Nb on In's site in bixbyite In2O3 in Ia-3 (C2-symmetric In site, charge +2) was studied in GGA-PBEsol, where its on-site force constant of Nb (softest direction) equals 25.3 eV/Å², its on-site force constant of Nb (intermediate direction) equals 27.8 eV/Å² and its on-site force constant of Nb (stiffest direction) equals 29.5 eV/Å².

cyclo-CH(CH3)CH2CH2CH2CH2CH2 adsorbed on Mo(110) was studied in r2SCAN+rVV10//rev-vdW-DF2 (remark: the same calculation in rev-vdW-DF2 missed its lab check), where its adsorption energy (negative if bound) equals -0.88 eV and its formation energy (against CH4(g) and H2(g)) equals 4.09 eV.

Within transition-state theory on ωB97M-V//r2SCAN+rVV10, the reaction SiH4(g) + Cl* → H* + SiH3Cl(g) (exchange with a surface group; the two bonds swap partners) at a surface Si atom on strained Si(001)-2x1:Cl (−3.0% in-plane, negative for compression) (2.22 nm² cell) (remark: not checked against measurements) is found to have a log10 of the rate of crossing the barrier in s⁻¹ (from the gas at 1 Torr, per free site, 400 °C) of -9.8, a log10 of the rate of crossing the barrier in s⁻¹ (from the gas at 1 Torr, per free site, 600 °C) of -6.8, a log10 of the rate of crossing the barrier in s⁻¹ (from the gas at 1 Torr, per free site, 800 °C) of -4.9 and a log10 of the rate of crossing the barrier in s⁻¹ (from the gas at 1 Torr, per free site, 1000 °C) of -3.6.

The reaction O-AlEt2* + NH3 → O-AlEt(NH2)* + C2H6 (co-reactant's ligand exchange; following O-H* + AlEt3 → O-AlEt2* + C2H6; the grafted Al is bonded to one O and one OH of the surface) on OH-terminated α-cristobalite SiO2(101), 4.9 single SiOH/nm² (1.63 nm² cell) was studied in transition-state theory on HSE06-D3(BJ)//r2SCAN+rVV10 (remark: r2SCAN+rVV10 missed its lab check on barriers), where its log10 of the rate constant of crossing the barrier in s⁻¹ (from the adsorbed state, 400 °C) equals 6.8.

Within rev-vdW-DF2, CNH* → NH* + C* on Ru(0001) (remark: this method missed its lab check) is found to have an activation barrier from the adsorbed reactant of 0.94 eV.

Within HSE06 on r2SCAN geometries, a Zn atom (bonded to 4 O at 1.93 to 2.03 Å) (the higher in coupling of 2 such) in amorphous InGaZnO4 (defect-free, quenched sample 8) (remark: such values missed their lab check; a learned potential made the glass) is found to have a quadrupole coupling C_Q of ⁶⁷Zn of 17.0 MHz.

Within transition-state theory on RPBE//r2SCAN+rVV10, the reaction SiH2CH3* → SiH* + CH4(g) (elimination from an adsorbed fragment; the group's CH3 leaves with one of its own H atoms) at the two atoms of one dimer (Ge-SiH2CH3 and Ge-H) on otherwise hydrogen-covered germanium (001)-(2×1) surface (2.56 nm² cell) (remark: not checked against measurements) is found to have a log10 of the rate constant of crossing the barrier in s⁻¹ (from the start of the path, 300 °C) of -10.4, a log10 of the rate constant of crossing the barrier in s⁻¹ (from the start of the path, 400 °C) of -6.9 and a log10 of the rate constant of crossing the barrier in s⁻¹ (from the start of the path, 500 °C) of -4.3.

Within ωB97M-V//ωB97X-D3(BJ), the pre-reaction complex of the gas-phase addition MoO2I2 + CH3OH → Mo(OHCH2O)(OH)I2 (singlet) (remark: not checked against measurements) is found to have an enthalpy at 298 K relative to the separated reactants of -36.0 kJ/mol.

Within ωB97M-V with measured sublimation enthalpies, the reaction Rh(hfac)(CO)2(g) + 11/2 H2(g) → Rh(s) + CF3CHO(g) + 3 CO(g) + 2 CH4(g) + 3 HF(g) (hfac: hexafluoroacetylacetonate) (remark: this method missed its lab check) is found to have a reaction enthalpy at 298 K of -2.40 eV.

Within optB88-vdW//rev-vdW-DF2, carbon adatom layer on the silicon-terminated Mo5Si3(110) surface (1.01 nm² cell) (remark: not checked against measurements; the surface itself rearranges) is found to have a mean formation energy per adsorbate (8.0 per nm², against CH4(g) and H2(g)) of 2.25 eV, a mean formation energy per adsorbate (9.9 per nm², against CH4(g) and H2(g)) of 2.26 eV, a mean formation energy per adsorbate (11.9 per nm², against CH4(g) and H2(g)) of 2.38 eV and a mean formation energy per adsorbate (12.9 per nm², against CH4(g) and H2(g)) of 2.43 eV.

Within rev-vdW-DF2, Mo on Se's site in free-standing monolayer MoSSe (Janus 2H) (remark: such values missed their lab check) is found to have a transition level above valence band (+1/0) of 0.42 eV, a transition level below conduction band (+1/0) of 1.20 eV, a transition level relative to the vacuum level (+1/0) of -5.44 eV, a transition level above valence band (0/-1) of 1.42 eV, a transition level below conduction band (0/-1) of 0.19 eV and a transition level relative to the vacuum level (0/-1) of -4.44 eV.

Within transition-state theory on rev-vdW-DF2//r2SCAN+rVV10 (no better than guessing on published processes), the initial uptake of tricarbonyl(trimethylenemethane)ruthenium after the inhibitor N,N-dimethylaniline (100 Pa; a layer with a one-molecule gap in each cell wherever it stays) on bare Ru(0001) versus amorphous SiO2 with 4.1 OH per nm² (precursor at 10 Pa) (remark: this method missed its lab check on sticking probabilities; first steps on ideal surfaces, not a film's selectivity; one patch of a glass that a learned potential made; the reference surface relaxed to a lower form; the slab has a lower form; this approach missed its lab check on selectivity; uptake on Ru(0001) may be too high) is found to have a log10 of the uptake rate on Ru(0001) over that on SiO2 (150 °C) of 8.7.

An In atom (bonded to 5 O; 3.50 Å from the defect) at interstitial H (charge -1; as a hydroxyl; nearest metals In at 2.6 Å, In at 2.7 Å, In at 3.0 Å, Zn at 3.0 Å and In at 3.2 Å) in amorphous mixed oxide of indium, gallium and zinc in the atomic proportions 4:2:3 was studied in r²SCAN (remark: not checked against measurements; a learned potential made the glass; metals trap two of the electrons, and in HSE06 such forms are almost never as stable as charge +1; without the cell's charged background, about 0.2 eV higher per unit of positive charge; with the core hole its sign may differ), where its initial-state In 1s binding-energy shift (relative to its element's mean in the defect-free film) equals -0.25 eV and its initial-state In 1s binding-energy shift (relative to the same atom without the defect) equals -0.56 eV.

e + SnF3Cl → F + SnF2Cl+ + 2e (dissociative ionization, gas phase) was studied in CCSD(T)//ωB97X-D3(BJ) (remark: not checked against measurements), where its thermochemical threshold energy at 0 K equals 14.19 eV.

Within ωB97M-V//ωB97X-D3(BJ), O⁻ formation from gas-phase WOF2⁻ by neutral loss of WF2 (remark: not checked against measurements; unsure, as CCSD(T) disagrees; a ground state's spin is unsure) is found to have a dissociation energy at 0 K of 7.27 eV.

Within r²SCAN, a free-standing [110] NW (diameter 1.15 nm) of copper in Fm-3m (23 atoms per repeat, 300 K, current along the wire) (remark: not checked against measurements) is found to have a ballistic conductance of 14.5 G₀, a ballistic conductance per cross-sectional area of 1.08 ×10¹⁵ S/m², a ratio to the bulk's ballistic conductance per area of 0.920 and a ratio to the bulk's conductivity (at the same constant relaxation time) of 0.809.

a slab model of the orthorhombic Pca21 ZrO2 (010) surface (free-standing, 6 cation layers) (polar axis c, with 3 H2O taken up on each face per 27 Å² cell) was studied in HSE06 on r2SCAN+rVV10 geometries (remark: not checked against measurements; some molecules are loosely bound and turn easily; sensitive to the arrangement of H; the k-mesh can miss a band edge), where its electron affinity (from the bulk band edge, mean of both faces) equals 1.67 eV.

a free-standing HfO2 slab (parent phase: monoclinic P21/c, orientation: (-111), cation layers: 5) (2×1 cell, bare) was studied in one-shot HSE06 on r2SCAN+rVV10 orbitals and geometries (remark: this method missed its lab check; the k-mesh can miss a band edge), where its ionisation energy (from the bulk band edge, mean of both faces) equals 8.02 eV.

Mo_4 cluster adsorbed on Ti(0001) (lowest form found, unreacted with the surface) was studied in r2SCAN+rVV10 (remark: this method missed its lab check; rests on an intact structure that is metastable against reacting with the surface; the slab's magnetism may be an artefact), where its binding energy per atom against isolated adatoms (positive if bound) equals 0.76 eV, its energy to detach one atom as an isolated adatom equals 1.15 eV, its energy per atom relative to the bulk metal equals 1.17 eV, its binding energy per atom against free atoms (positive if bound) equals 4.81 eV and its energy to split into adsorbed clusters of 2 and 2 atoms equals 1.28 eV.

a symmetric [1-10] tilt grain boundary on the (112) plane of C11b MoSi2 containing Ti in place of Si (1.22 solute atoms per nm²) was studied in r²SCAN, where its shortest Ti-Si distance equals 2.56 Å, its shortest Ti-Mo distance equals 2.71 Å, its Bader charge of the Ti solute equals 1.34 e and its expansion normal to the boundary, relative to the clean one equals 0.03 Å.

Within PBE0-D3(BJ)//ωB97X-D3(BJ), the gas-phase dissociative electron attachment e⁻ + In(SiMe3)Cl2 → InCl2⁻ + SiMe3 (remark: not checked against measurements) is found to have a thermochemical threshold energy at 0 K of -0.45 eV.

The reaction OH* + tBuCOOH → O2CtBu* + H2O (tBuCOOH = pivalic acid) on amorphous Al2O3 with 7.2 OH per nm² (1.11 nm² cell) was studied in ωB97M-V//r2SCAN+rVV10 (remark: not checked against measurements; one patch of a glass that a learned potential made; the slab has a lower form), where its reaction energy (from the separated reactants to the adsorbed products) equals -1.39 eV and its reaction energy (from the separated reactants to the separated products, with the surface annealed) equals -0.53 eV.

Interstitial B in MgAl2O4 spinel in Fd-3m was studied in HSE (remark: a lower state may be missing; the host's gap may be too narrow; this method missed its lab check), where its transition level above valence band (-1/-2) equals 6.81 eV and its transition level below conduction band (-1/-2) equals 0.37 eV.

Within r²SCAN, cleavage along the (001) plane of vanadium trialuminide in I4/mmm (D022 structure, cut between atomic planes 2.06 Å apart, with Al outermost on one side and V and Al on the other) (remark: r2SCAN probably overstates the clean faces' magnetism) is found to have a largest atomic magnetic moment (at a rigid opening of 0.45 Å) of 0.46 μB, a largest atomic magnetic moment (at a rigid opening of 0.6 Å) of 0.62 μB, a largest atomic magnetic moment (at a rigid opening of 0.64 Å) of 0.66 μB, a largest atomic magnetic moment (at a rigid opening of 0.8 Å) of 0.80 μB, a largest atomic magnetic moment (at a rigid opening of 1.05 Å) of 1.02 μB and a largest atomic magnetic moment (at a rigid opening of 1.4 Å) of 1.21 μB.

Within r²SCAN, an O atom (bonded to 1 Ga and 2 Zn; to 2 Ga and 1 Zn without the defect; 1.51 Å from the defect) at interstitial H (charge -1; as a hydroxyl; nearest metals Ga at 2.2 Å, Ga at 2.4 Å, Zn at 2.4 Å, Zn at 2.6 Å and Zn at 2.7 Å) in a-Ga-Zn-O (cation ratio Ga:Zn = 1:1) (remark: not checked against measurements; a learned potential made the glass; metals trap two of the electrons, and in HSE06 such forms are almost never as stable as charge +1; includes a lasting rearrangement of the glass; without the cell's charged background, about 0.2 eV higher per unit of positive charge; with the core hole its sign may differ) is found to have an initial-state O 1s binding-energy shift (relative to its element's mean in the defect-free film) of -0.96 eV and an initial-state O 1s binding-energy shift (relative to the same atom without the defect) of -0.79 eV.

Within HSE, V_O near the a-SiO2/a-InGaZnO4 interface (4.3 Å into the amorphous InGaZnO4 from interface 2, at a site bonded to 4 Zn) (remark: one site in one model; one charge is only metastable; the glass itself may hold the carrier; a nearby site is lower; a lower state of another sort isn't counted; includes a wider rearrangement of the stack; not converged with the cell's size; a lower structure may be missing; this method missed its lab check; includes rebonding) is found to have a mass-weighted displacement ΔQ between the charge states (+2/0) of 21.5 amu^½ Å.

the dissociation of adsorbed SiF2I2 into adsorbed SiFI2 and F on the Co/Si-terminated CoSi(100) surface was studied in rev-vdW-DF2 (remark: this method missed its lab check; only an estimate, as no saddle converged), where its activation barrier from the adsorbed reactant equals 0.61 eV and its energy of the transition state relative to the gas-phase reactant equals -0.65 eV.

A Ga atom (neighbours O at 1.86, 1.88, 1.88 and 1.94 Å; nearest metal Ga at 3.04 Å; 3.99 Å from the defect) at an O vacancy holding one H (charge 0; as H on metal; the missing O was bonded to 1 Ga and 3 Zn; nearest metals Zn at 1.4 Å, Ga at 1.8 Å, Ga at 3.2 Å, Zn at 3.4 Å and Ga at 3.6 Å) in amorphous In-Ga-Zn oxide (In:Ga:Zn = 1:3:2) was studied in HSE06 on r2SCAN geometries (remark: a learned potential made the glass; this form is never the stable one in HSE06), where its net s spin on the atom (in its PAW sphere) equals 0.002 electrons, its net p spin on the atom (in its PAW sphere) equals 0.002 electrons and its net d spin on the atom (in its PAW sphere) equals 0.000 electrons.

Within LDA, La-doped m-ZrO2 (space group P21/c), 6.25 cat.% La, with 1.56% compensating and 1.56% uncompensated vacancies on the O sites (stress-free, one quasi-random Zr30La2O62 cell) (remark: not checked against measurements) is found to have an energy relative to the polar Pca21 phase of -11.5 meV per formula unit.

the reaction SiI* + H* → HI* + Si* on Si-terminated TiSi(210) (axes b < c < a) was studied in harmonic transition-state theory on optB88-vdW//rev-vdW-DF2 (remark: the same calculation in rev-vdW-DF2 missed its lab check on barriers; the saddle is only one stage's, and another may be higher; DFT didn't follow the whole path), where its log10 of the forward rate constant in s⁻¹ (200 °C, per site at unit coverages) equals -4.6, its log10 of the forward rate constant in s⁻¹ (300 °C, per site at unit coverages) equals -1.5, its log10 of the forward rate constant in s⁻¹ (400 °C, per site at unit coverages) equals 0.7 and its log10 of the backward rate constant in s⁻¹ (300 °C, per site at unit coverages) equals 6.2.

the reaction Ta(HI)NI3* → TaNI3* + HI* on N-terminated ε-TaN(10-11) was studied in optB88-vdW//rev-vdW-DF2 (remark: this method puts whole depositions too far uphill), where its reaction energy (each species adsorbed separately) equals -1.74 eV.

the second intermediate in the aqueous cleavage of the Si-Si bond of SiH2-SiH2 in the ring SiH2(SiH2)5 (a cluster model of amorphous silicon) by OH⁻ (3 further explicit waters, etchant at 1 mol/L, associative path; at this point: with the bond broken and a new group on the center) was studied in B3LYP-D4/C-PCM, where its Si-Si distance (bond to the leaving group) equals 4.154 Å, its Si-O distance (new bond) equals 1.667 Å and its angle between the new bond and the bond to the leaving group equals 45 degrees.